[r2SCAN+rVV10] hydroxylated (101) face of α-cristobalite (SiO2) bearing 4.9 Q³ silanols per nm², etch step (*O)SiF3 + CHF3(g) → *OCHF2 + SiF4(g) (CHF3 breaking the last Si-O back bond; once the site has reacted with 2 HF), in-plane cell area of 1.63 nm² (remark: not checked against measurements): adsorption energy before reaction (negative if bound) = -0.39 eV, reaction energy (from the separated reactants to the separated products) = -0.03 eV, reaction energy (from the separated reactants to the separated products, at the best site found) = -0.09 eV, reaction energy (from the separated reactants to the adsorbed products, before desorption) = -0.55 eV, desorption energy of the gaseous product = 0.52 eV